[HSE06-D3(BJ)//r2SCAN+rVV10] H-capped silicon (100)-(2×1) surface, one H on each atom of the dimers, reaction Mo(CO)6 → Mo(CO)5* + CO, 1.18 nm² supercell (remark: not checked against measurements): reaction energy (from the separated reactants to the adsorbed products) = 0.10 eV, reaction energy (from the separated reactants to the separated products) = 0.34 eV, desorption energy of the gaseous product = 0.24 eV
[PBEsol ΔSCF on r2SCAN geometries] Si2N2O (space group Cmc21), Sb incorporated on the Si sublattice, charge +1, atom: O with 1 Si at 1.66 Å and 1 Sb at 1.87 Å, 1.9 Å from the defect (remark: such values missed their lab check): core-level O 1s binding-energy shift (relative to the perfect crystal) = 0.85 eV
[r2SCAN] amorphous InGaZnO4, O atom (neighbours Ga at 1.87 Å (which has 4 O), In at 2.16 Å (5 O), Zn at 2.26 Å (5 O), In at 2.34 Å (5 O); 2.39 Å from the defect) at an O vacancy (charge +2; the missing O was bonded to 3 In and 1 Zn; nearest metals Zn at 1.7 Å, In at 2.2 Å, In at 2.3 Å, Ga at 3.1 Å and Ga at 3.3 Å) (remark: not checked against measurements; a learned potential made the glass; includes a lasting rearrangement of the glass; without the cell's charged background, about 0.2 eV higher per unit of positive charge; with the core hole its sign may differ): initial-state O 1s binding-energy shift (relative to its element's mean in the defect-free film) = 0.45 eV, initial-state O 1s binding-energy shift (relative to the same atom without the defect) = 0.52 eV
[ωB97X-D3(BJ)] gaseous P(NH2)2⁺, singlet, cation of: diamidophosphorus: Hirshfeld charge on the P atom = 0.55 e, Hirshfeld charge on each amido ligand = 0.23 e
[ωB97M-V//ωB97X-D3(BJ)] the gas-phase dissociative ionization e⁻ + RhMeCl → RhMe⁺ + Cl + 2 e⁻ (remark: not checked against measurements): thermochemical threshold energy at 0 K = 11.02 eV
[r2SCAN] amorphous In-Ga-Zn-O (In:Ga:Zn = 2:3:1), Zn atom (bonded to 4 O; 3.46 Å from the defect) at an O vacancy holding two H (charge +2; as one H on metal and a hydroxyl; the missing O was bonded to 1 In and 2 Ga; nearest metals Ga at 2.0 Å, In at 2.0 Å, Ga at 2.5 Å, Zn at 3.5 Å and Ga at 3.5 Å) (remark: such values missed their lab check; a learned potential made the glass): quadrupole coupling C_Q of ⁶⁷Zn = 24.0 MHz, field-gradient asymmetry η = 0.50
[HSE06 on r2SCAN+rVV10 geometries] La-Ta co-doped Pbcn HfO2 (3.12 cat.% La, 3.12 cat.% Ta), zero stress, one Hf30LaTaO64 special quasirandom structure (SQS) (remark: not checked against measurements): calculated band gap (counting any defect levels) = 5.87 eV
[r2SCAN] bixbyite Sc2O3, diffusion of interstitial C, path: the lowest for long-range travel, charge +4 (remark: a rival form or path lies close; not checked against measurements): lowest principal value of the saddle's elastic dipole less the ground state's orientation average (positive if it expands the crystal) = -9.0 eV, middle principal value of the saddle's elastic dipole less the ground state's orientation average (positive if it expands the crystal) = 2.2 eV, highest principal value of the saddle's elastic dipole less the ground state's orientation average (positive if it expands the crystal) = 3.1 eV